Computed values

| Formula | System | Theory | Remark | Result |
|---|---|---|---|---|
| perovskite SrZrO₃ with 2 N substituting for O and 1 O vacancy per 8 formula units | lowest-energy configuration found, zero stress, space group P1, pseudocubic axes a ≤ b ≤ c, single-domain response at 0 K and constant strain | r2SCAN+rVV10 with PBEsol's Born charges and ε∞ | this method missed its lab check; the cell is polar, so this may be a frozen ferroelectric's response | mean static permittivity 32.9; static permittivity along a 33.1; static permittivity along b 33.8; static permittivity along c 31.8 |
| interstitial H in amorphous Sn-Zn oxide (Sn:Zn = 1:2) | charge +1, as a hydroxyl whose O is bonded to Sn at 2.02 Å, Zn at 2.02 Å, with the next O 1.85 Å from H | r2SCAN meta-GGA | a learned potential made the glass; this method's wavenumbers just missed their lab check | harmonic O-H stretch wavenumber 3352 cm-1; O-H bond length 0.985 Å; Bader charge of H 0.63 e |